With HSE06@PBE, we obtain for Y₂InGaO₆ [P-6m2] (+1% strain applied along the [1-100] axis) a computed lowest direct bandgap of 4.207 eV.
Calculations on Cs₂AuCuO₂ [C2/m] with GW (G0W0@PBE) yield a computed lowest direct bandgap of 1.875 eV.
Calculations on ScInGaN3 [P-3m1] with r2SCAN yield a computed lowest direct bandgap of 1.621 eV.
Calculations on Al₂AsSb [R3m] ((0001) in-plane biaxial strain of +1.5%) with PW91 yield a computed lowest direct bandgap of 0.298 eV.
With GW (G0W0@PBE), we obtain for MoSTe [P63mc] a computed lowest direct bandgap of 1.663 eV.
With GFN1-xTB (tight binding), we obtain for GeSi3 [Pmc21] (+2.25% shear strain between [001] and [100]) a computed lowest direct bandgap of 0.387 eV.
With r2SCAN, we obtain for KScTi₂O₆ [Amm2] (fixed KScZr₂O₆ cell) a computed lowest direct bandgap of 3.178 eV.
With AM05, we obtain for paraelectric strontium bismuth tantalate [I4/mmm] (pressurized to 4 GPa) a computed lowest direct bandgap of 2.536 eV. In the lab, SrBi2Ta2O9 (Cmc21) at ambient pressure shows a band gap of 3.94 eV (photoconductivity).
With LDA, we obtain for GeSiO4 [Cmmm] (+2% uniaxial strain along [100], other dimensions held) a computed lowest direct bandgap of 3.195 eV.
Calculations on AsNbO4 [Pmn21] (+1.2% uniaxial strain along [001]) with HSE06@PBE yield a computed lowest direct bandgap of 4.131 eV.
With HSE06@PBE, we obtain for cubic perovskite sodium tantalate (pressurized to 8 GPa) a computed lowest direct bandgap of 4.959 eV. Experiment gives NaTaO3 (orthorhombic perovskite, Pnma) at ambient pressure a band gap of 4.0 eV.